| crystal | space group | theory | result | observed |
|---|---|---|---|---|
| NpCl₃ | P6₃/m | r2SCAN+rVV10 | shear modulus 21.9 GPa; Young's modulus 55.8 GPa; Poisson ratio 0.28; density 5.65 g/cm³; hydrostatic bulk modulus 40.2 GPa; universal anisotropy index 0.70 | density 5.58 g/cm³ |
| BeSe₂O₅ | P1̄ | r2SCAN+rVV10 shifted to the HSE06 gap | refractive index at 589 nm (at 13° from a) 1.76; refractive index at 589 nm (nearly perpendicular to the ab plane) 1.87; refractive index at 589 nm (at 31° from b) 1.99 | - |
| PuCaNa₂Se₄ | P2/m | r2SCAN+rVV10 | mean Bader charge (Na) 0.86 e; mean Bader charge (Ca) 1.49 e; mean Bader charge (Pu) 1.84 e; mean Bader charge (Se) -1.26 e | - |
| Al₃CuSc₃Si₂ | P6̄2m | DFT (r2SCAN) | reflectance (450 nm) 53 %; reflectance (550 nm) 55 %; reflectance (633 nm) 55 %; reflectance (650 nm) 54 % | - |
| PaAgNa₂Br₈ | P2/m | r2SCAN+rVV10 | field gradient Vzz (Na) 0.69 ×10²¹ V/m²; field gradient's asymmetry (Na) 0.29; quadrupole coupling size (Na) 1.74 MHz; highest NQR line (Na) 0.885 MHz; field gradient Vzz (Ag) -15.1 ×10²¹ V/m²; field gradient's asymmetry (Ag) 0.23 | - |
| AgLaSe₂ | Pm | r2SCAN+rVV10 shifted to the HSE06 gap | refractive index at long wavelengths 2.93; electronic permittivity 8.56; refractive index at 589 nm 3.33; birefringence at long wavelengths 0.111; birefringence at 589 nm 0.216; onset of direct absorption at 1 per μm 1.50 eV | - |
| C16H32N4O8S2 | P-1 | r2SCAN+rVV10 | formation energy -0.42 eV per atom | - |
| ZrCrAl6 | P4/mmm | DFT (r2SCAN) | interband ε2 (3 eV) 24; interband ε2 (5 eV) 13 | - |
| Ni3AlGe | P-1 | DFT (r2SCAN) | plasma frequency 3.71 eV; rms Fermi velocity 4.43 ×10⁵ m/s; resistivity times mean free path 17.1 ×10⁻¹⁶ Ω m²; lowest plasma frequency 2.85 eV; highest plasma frequency 4.30 eV; resistivity times mean free path along best axis 13.7 ×10⁻¹⁶ Ω m² | - |
| AlNiAs | F4̄3m | DFT (r2SCAN) | mean Bader basin volume (Ni) 16.8 Å³; mean Bader basin volume (Al) 6.3 Å³; mean Bader basin volume (As) 21.2 Å³ | - |
| GdY2PdPt2In3 | Amm2 | DFT (r2SCAN) | plasma frequency 3.19 eV; rms Fermi velocity 3.31 ×10⁵ m/s; resistivity times mean free path 19.8 ×10⁻¹⁶ Ω m²; lowest plasma frequency 2.39 eV; highest plasma frequency 4.22 eV; resistivity times mean free path along best axis 12.4 ×10⁻¹⁶ Ω m² | - |
| Pt₂PdFe | R3m | DFT (r2SCAN) | field gradient Vzz (Fe) -3.22 ×10²¹ V/m²; field gradient's asymmetry (Fe) 0.00; field gradient Vzz (Pd) -2.74 ×10²¹ V/m²; field gradient's asymmetry (Pd) 0.00; quadrupole coupling size (Pd) 43.7 MHz; highest NQR line (Pd) 13.1 MHz | - |
| Al₃PdCa₃ | C2/m | DFT (r2SCAN) | permittivity at 633 nm (ε1) -9.9; permittivity at 633 nm (ε2) 12 | - |
| WB2 | R-3m | DFT (r2SCAN) | interband ε2 (3 eV) 16; interband ε2 (5 eV) 10 | - |
| Pd₄LaSb | Cmmm | DFT (r2SCAN) | nearest neighbours (Pd–Sb) 2.66 Å; nearest neighbours (La–Pd) 3.03 Å | - |
| Ru₂ZrSc₃ | P4/mmm | DFT (r2SCAN) | mean Bader basin volume (Sc) 11.3 Å³; mean Bader basin volume (Zr) 29.7 Å³; mean Bader basin volume (Ru) 25.0 Å³ | - |